Computed values

With r2SCAN, we obtain for Ba2O (1 0 0) (P4/nmm, no. 129) (film thickness 5.1 Å) a mean NN distance of 2.406 Å, a film thickness measured between the outermost atomic centers of 2.851 Å and a shortest interatomic distance of 2.395 Å.
With r2SCAN+SOC, we obtain for a Zr substitutional on Pd (Zr_Pd) in pyrite-type palladium diselenide (site fraction 1/8) a mean density of states in a window of roughly ±0.4 eV centred on EF of 0.607 states/eV per atom.
With PBEsol, we obtain for a neutral O vacancy (V_O) (site 1 of 7) in Gd2CuS2Te2O14 (P-1, no. 2) (periodic cell with 42 atoms) a calculated largest gap near EF of 0.998 eV and a calculated occupied-unoccupied gap of 0.702 eV.
Calculations on Mn2RuAl5 (Imm2, no. 44) with PET-OMat-S (machine-learned potential) yield a S-wave velocity of the polycrystalline material of 3.489 km/s and an elastic Debye temperature θD of 486.2 K.
Calculations on CoSn4 (0 0 1) (I41/acd, no. 142) (film thickness 5.8 Å) with r2SCAN+rVV10 (remark: doubtful) yield a mean density of states in a window of roughly ±0.2 eV centred on EF of 0.679 states/eV per atom.
With HSE06, we obtain for Hf3BSe3 (0 1 0) (P21/m, no. 11) (film thickness 7.1 Å) an ionization potential of 4.33 eV.
With LDA, we obtain for ordered Mg0.4Zn0.6S0.4Te0.6 (11-20) (R3m, no. 160) (film thickness 8.4 Å) a CBM depth below vacuum of 3.51 eV.
With PBEsol, we obtain for ZrPtSi (P-62m, no. 189) a calculated bandgap energy of 0.00 eV.
Calculations on Pd4Cd2Ag3 (Immm) with MS-PBEl (remark: doubtful: it includes the strain energy of another functional's geometry) yield an enthalpy of formation of -0.17 eV atom⁻¹.
With r2SCAN+SOC, we obtain for Ag2Zn3Ga2 (1 0 0) (C2/m, no. 12) (film thickness 17.3 Å) a mean density of states in a window of roughly ±0.2 eV centred on EF of 0.300 states/eV per atom.
With PBEsol, we obtain for Sc3Hf2ZrN6 (C2/m, no. 12) a bulk modulus B of 243 GPa.
With HSE06, we obtain for a Sn substitutional on Si (Sn_Si) in ZrCo3Si2 (P6/mmm, no. 191) (site fraction 1/12) a mean density of states in a window of roughly ±0.4 eV centred on EF of 0.316 states/eV per atom.